At the HSE06 (relaxed in HSE06) level, oxygen vacancy (V_O) in low-density amorphous InGaZnO<sub>4</sub> (ρ = 4.75 g/cm³) (remark: a learned potential made the glass; probably too shallow; leaves out levels buried in the valence band) shows a σ of the occupied KS defect level over sites, charge 0 of 0.39 eV.
At the ωB97M-V without VV10//ωB97X-D3(BJ) level, gaseous P(OMe) (name: methoxophosphorus) shows a molecular dipole moment of 1.77 D.